First-principles data

rVV10 gives a substitutional S impurity at the Se site (SSe) (site 4 of 4) in ReW3Se8 (space group Imm2) (1 in 16) a substitution energy of -0.7 eV. rVV10 gives Sc4SeS3Te2 (space group Cm) a volume of 25 Å³ per atom. SG4 predicts that a substitutional Ga impurity at the Al site (GaAl) in AlIn3PAs3 (space group Pmm2) (1 in 4) has a substitution energy of 0.3 eV. vdW-DF-C09 gives Ga3Sc5 (space group C2/m) a density of states within about 0.4 eV of the Fermi level of 0.957 states/eV per atom. MACE-MPA-0 (machine-learned potential) gives Pt2RhSc (space group C2/m) an elastic constant C44 of 117.0 GPa, a Poisson's ratio (Hill average) of 0.296, a longitudinal speed of sound in a polycrystal of 4.636 km/s, a transverse speed of sound in a polycrystal of 2.494 km/s and an elastic Debye temperature of 329.6 K. r2SCAN predicts that a neutral Ru vacancy (next to 3 Mo, 5 Ru and 4 W) in W3Mo3Ru7 (space group R3m) (52-atom cell, from the pure elements) has a formation energy of 0.9 eV. PBEsol predicts that a (001) slab of Ag4Si (space group P-421c) (8.6 Å film) has a work function of 4.3 eV. r2SCAN predicts that a substitutional Ta impurity at the Hf site (TaHf) in hafnium indium carbide MAX phase (6.25% Ta) has a density of states within about 0.4 eV of the Fermi level of 0.248 states/eV per atom.